{"compound": "chlorinated rutile TiO2(110), with 2.6 terminal Cl and 2.6 bridging Cl per nm²", "system": "surface Ti atom (bonded to 5 O, and to F of the adsorbate; 2.4 Å below the adsorbate-free surface's top heavy atom) beside reacted F2 (split into 2 × F (on Ti)), coverage 0.87 per nm²", "method": "r2SCAN ΔSCF on r2SCAN+rVV10 geometries", "remark": "its lab check passed, but had no case like this; its calibration, in a metal, may not carry over; other products may be lower; less sure for a transition metal in a compound", "Ti 2p3/2 binding energy (referenced to the vacuum level of the adsorbate-free surface, calibrated to one measured line) [eV]": 464.27}